Calculated properties

Crystal & Space group & Case & Functional & Remark & Result \\
\hline
ceria (CeO2) & Fm-3m & Ir_Ce & HSE06 & spin-orbit coupling matters here, and is left out; less sure for a partly filled d or f shell; r2SCAN misplaces the host's 4f levels; a charge may not be stable; the host's gap may be too narrow & transition level above valence band (-2/-3) 2.89 eV; transition level below conduction band (-2/-3) 0.74 eV \\
amorphous In-Ga-Zn oxide (In:Ga:Zn = 1:2:1) & - & In atom (bonded to 5 O; 3.66 Å from the defect) at an O vacancy holding two H (charge +2; as one H on metal and a hydroxyl; the missing O was bonded to 2 Ga and 1 Zn; nearest metals Ga at 1.7 Å, Zn at 2.1 Å, Ga at 2.9 Å, Ga at 3.1 Å and Zn at 3.3 Å) & r2SCAN & such values missed their lab check, which had only other elements; a learned potential made the glass; includes a lasting rearrangement of the glass & quadrupole coupling C_Q of ¹¹⁵In 98 MHz; field-gradient asymmetry η 0.50 \\
baddeleyite (ZrO2) & - & S_O, charge -1, spin 1/2, on the O site with 3 Zr at a mean 2.09 Å, about C1 symmetry, nucleus: O with 4 Zr at 2.14 to 2.23 Å, 2.17 Å from the atom with the most spin & r2SCAN on HSE06 geometries & - & quadrupole coupling eQVzz/h of ¹⁷O -0.86 MHz; net spin on the atom (in its Voronoi cell) 0.031 electrons \\
alpha-quartz SiO2 & P3221 & Ga on Si's site next to S on O's site, charge +2, C1 symmetry & r2SCAN & - & bond length S-O (at the defect) 1.598 Å; net spin moment 1 μB \\
4H-SiC & - & complex formed by vanadium replacing Si and a C vacancy, 4H polytype, charge +2, spin 1/2, on the hexagonal site of C and the quasi-cubic site of Si, about Cs symmetry, nucleus: Si with 4 C at 1.88 to 1.91 Å, 3.31 Å from the atom with the most spin & HSE06 & the isotropic part lacks core polarization & isotropic ²⁹Si hyperfine coupling a -26.6 MHz; axial ²⁹Si hyperfine coupling b (A∥ = a + 2b) -2.05 MHz \\
an extra F atom in amorphous Ru72B28 & - & in one cell, at the most stable site, with nearby atoms Ru 2.18, Ru 2.23, Ru 2.27, B 2.44, Ru 2.70, Ru 2.74, Ru 2.75 Å away, without zero-point energy & r2SCAN & not checked against measurements; a site's energy may be too low, if the glass itself settled; a most stable site has a host atom moved to another place, and a lower one may have been missed; a learned potential made the glass & solution energy at the most stable site (per atom, from F2 gas) -1.04 eV \\
o-HfO2 & Pca21 & Sr_Hf–Y_Hf, charge 0, spin 1/2, about C1 symmetry, nucleus: Hf with 7 O at 2.02 to 2.25 Å, 4.39 Å from the atom with the most spin & r2SCAN on HSE06 geometries & a lower, rearranged state exists; the electron may be partly the host's own; the isotropic part lacks core polarization & isotropic ¹⁷⁷Hf hyperfine coupling a 4.09 MHz; axial ¹⁷⁷Hf hyperfine coupling b (A∥ = a + 2b) 2.71 MHz \\
a-In-Zn-O (cation ratio In:Zn = 1:2) & - & Zn atom (bonded to 4 O at 1.95 to 2.03 Å) (the lower in coupling of 2 such), defect-free, quenched sample 3 & LAK on r2SCAN geometries & such values missed their lab check; a learned potential made the glass & quadrupole coupling C_Q of ⁶⁷Zn 15.1 MHz \\
gas-phase protolysis MoCp2Cl2 + N2H4 → Mo(NH2NH)Cp2Cl + HCl & - & - & ωB97M-V//ωB97X-D3(BJ) & - & Eckart tunneling factor at the highest transition state (100 °C) 1; Eckart tunneling factor at the highest transition state (200 °C) 1; Eckart tunneling factor at the highest transition state (300 °C) 1; Eckart tunneling factor at the highest transition state (400 °C) 1 \\
pristine α-Al2O3(0001) & - & ordered monolayer of the thiol C18H38S (R-SH → RS* + H*, R = octadecyl, H* on a surface anion) & BEEF-vdW on rev-vdW-DF2 geometries & this kind of calculation missed its lab check & packing density with the lowest energy per molecule (out of 2.56, 3.41 and 5.11) 3.41 molecules/nm² \\
gaseous GaMe3(AsH3) & - & name: (arsine)trimethylgallium & G0W0@ωB97X-D3(BJ)//ωB97X-D3(BJ) & - & binding energy of occupied level 1 (counted from the highest, with levels of like energy grouped) 9.3 eV \\
reaction Co(Me-amd)* + O* → Co* + CH3NC(CH3)(O)NCH3* on Co(0001) & - & Me-amd: N,N'-dimethylacetamidinate & optB88-vdW//rev-vdW-DF2 & the same calculation in rev-vdW-DF2 missed its lab check & activation barrier from the separately adsorbed reactants 1.76 eV \\
bare hexagonal La2O3(0001) & - & S atom (in SH; bonded to H, and to 3 La of the surface) of reacted H2S (split into SH (on La) and H (on O)), coverage 0.83 per nm² & PBEsol ΔSCF on r2SCAN+rVV10 geometries & not checked against measurements; other products may be lower; a little less sure, as it converged slowly & core-level S 2p3/2 binding-energy shift (relative to S bonded to 2 H in gaseous H2S) -4.07 eV \\
an intermediate of the gas-phase ligand exchange Ta(N(CH3)2)5 + AlH(CH3)2 → TaH(N(CH3)2)4 + Al(N(CH3)2)(CH3)2 & - & singlet, with both the old and the new bonds & ωB97X-D3(BJ) & - & Ta-N distance (bond that the reaction breaks) 2.33 Å; Ta-N Mayer bond order (bond that the reaction breaks) 0.43; Al-H distance (bond that the reaction breaks) 1.68 Å; Al-H Mayer bond order (bond that the reaction breaks) 0.53; Ta-H distance (bond that the reaction forms) 1.99 Å; Ta-H Mayer bond order (bond that the reaction forms) 0.34 \\
Si2H6 decomposition (Si2H6* → 2 SiH3*) on Si-terminated (111) C54-TiSi2 predosed with 1.7 C6H6 per nm² & - & 1.82 nm² cell & harmonic transition-state theory on optB88-vdW//rev-vdW-DF2 & the same calculation in rev-vdW-DF2 missed its lab check on clean surfaces' barriers; an adsorbed state may be short-lived; it may split as it lands; the saddle is mainly another motion than the bond's breaking; further bonds break past the saddle & log10 of the forward rate constant in s⁻¹ (200 °C) 9.2; log10 of the forward rate constant in s⁻¹ (300 °C) 9.7; log10 of the forward rate constant in s⁻¹ (400 °C) 10.0 \\
wurtzite GaN & P63mc & Mg on Ga's site next to Mn on Ga's site, charge -1, spin 2, about Cs symmetry, nucleus: Ga with 4 N at 1.95 to 1.96 Å, 3.17 Å from the atom with the most spin, mean of 2 alike & HSE06 & - & quadrupole coupling eQVzz/h of ⁶⁹Ga 2.32 MHz; field-gradient asymmetry η 0.34; net spin on the atom (in its Voronoi cell) 0.003 electrons; net s spin on the atom (in its PAW sphere) 0.002 electrons; net p spin on the atom (in its PAW sphere) 0.001 electrons \\
the reaction CO* → C* + O* on Mo(110) precovered with 8.9 Cl per nm² & - & 1.12 nm² cell & rev-vdW-DF2 & the barrier may be too high, as the path starts above the reactants' lowest state & C-O distance in the transition state (breaking bond) 1.77 Å; magnitude of the transition state's imaginary frequency (rigid slab) 490 cm-1; net Bader charge on the adsorbate in the transition state -1.79 e; zero-point correction to the forward barrier -0.03 eV \\
ScF3 (100) facet at its site of sixfold coordination & - & reaction Sc(NMe2)2* + F* + HNMe2(g) → Sc(NMe2)3* + HF(g) at a top Sc atom (originally bonded to 6 F), 1.62 nm² cell & HSE06-D3(BJ)//r2SCAN+rVV10 & not checked against measurements; a state may be metastable & reaction energy of the ligand's uptake 2.17 eV \\
Ru & P63/mmc & Ti-Cl pair (Ti on Ru's site and Cl off-centre on a vacant Ru site), 96-site supercell, 2.29 Å apart, on lattice sites 2.71 Å apart, sharing 4 host neighbours, Cl beside 6 Ru & RPBE on rescaled r2SCAN geometries & the same calculation in r2SCAN missed its lab check on indium's pairs in Cu and Ag; may include binding to the vacancy beside Cl & binding energy (positive if they attract) 0.245 eV \\
TiAl3 & I4/mmm & Br trapped at a vacancy of Al, the lowest of the inequivalent Al sites, Br next to 4 Ti and 8 Al & r2SCAN & - & vibrational energy ħω of Br in the fixed host (lowest of three modes) 18 meV; vibrational energy ħω of Br in the fixed host (middle of three modes) 20 meV; vibrational energy ħω of Br in the fixed host (highest of three modes) 20 meV \\
surface reaction chd(ads) → cyclo[CH2CHCHCHCHCH](ads) + H(ads) on Cu(111) & - & chd: 1,3-cyclohexadiene & harmonic transition-state theory on RPBE//rev-vdW-DF2 & - & log10 of the backward rate constant in s⁻¹ (300 °C, per site at unit coverages) 7.6; log10 of the reaction probability per collision from the gas (300 °C) -17.1 \\
Pca2₁ ZrO2 with 6.25% La on cation sites, compensated by vacancies on 1.56% of O sites & - & clamped to the polar phase's (001) plane at 0% biaxial strain, in its own lowest orientation, one quasi-random Zr30La2O63 cell & PBEsol & not checked against measurements & energy relative to the polar Pca21 film 0.0 meV per formula unit \\
isolated Ag adatom on Cl-covered Si(111) (Cl bound 1:1 to the top-layer Si atoms) & - & - & transition-state theory on PBEsol with r2SCAN+rVV10's prefactor & the same calculation in r2SCAN+rVV10 missed its lab check on barriers & rate per path of hopping in the easiest direction (25 °C) 1e+10 s⁻¹; rate per path of hopping in the easiest direction (100 °C) 2.9e+10 s⁻¹ \\
amorphous HfO2 capped with amorphous La2O3 & - & O atom (bonded to 4 La at 2.37 to 2.52 Å; 2.7 Å from the defect's centre; 3.1 Å into the amorphous La2O3 from the interface) at an O vacancy (charge +1; spin moment 1 μB; 3.5 Å into the amorphous La2O3 from the interface) in a stack & PBEsol ΔSCF on HSE06 geometries & atoms' shifts narrowly missed their lab check; one small model of the interface & initial-state part of the O 1s shift (relative to the same atom without the defect) 0.13 eV; final-state (screening) part of the O 1s shift (relative to the same atom without the defect) -0.07 eV \\